crystal	symmetry	theory	largest local magnetic moment (spin contribution) [μB]	MCA energy (positive for easy-axis anisotropy) [meV per atom]	magnetocrystalline anisotropy energy per unit volume (positive values favor an easy axis) [MJ/m³]	atomic orbital magnetic moment (most magnetic element) [μB]
KNaMnH6	F-43m	DFT (PBEsol)	3.039	0.000	0.000	0.002